## molybdenum thermal ALD on the Mo(110) surface by alternating MoO₂I₂ and B₂H₆ pulses, doses: 10 Pa for 2 s then 100 Pa for 10 s, with 5 s purges
a mean-field microkinetic model on rev-vdW-DF2 (worse than guessing on published processes) results
remark: this model missed its lab check; saturation is unsure, as dense layers rebuild the surface; no growth of Mo, with solid B6O favoured; that may be false, as this functional puts deposition too far uphill; not yet steady
net growth per cycle of molybdenum at a deposition temperature of 200 °C: 0.0074 atoms/nm²

## thermally activated (plasma-free) ALD of Mo₃Si on Mo₃Si(110) with Si termination, half-cycles in the order MoCl₅, SiH₄, doses: 10 Pa for 2 s then 100 Pa for 10 s, with 5 s purges
a mean-field microkinetic model on r²SCAN+rVV10//rev-vdW-DF2 (worse than guessing on published processes) results
remark: this model missed its lab check; some by-products' volatility is assumed; self-limited growth, off the film's composition; the amount may depend on the film's assumed reach
net growth per cycle of molybdenum at a deposition temperature of 300 °C: 0.35 atoms/nm²
net growth per cycle of silicon at a deposition temperature of 300 °C: 0.71 atoms/nm²
net growth per cycle of molybdenum at a deposition temperature of 400 °C: 2.9 atoms/nm²
net growth per cycle of silicon at a deposition temperature of 400 °C: 5.9 atoms/nm²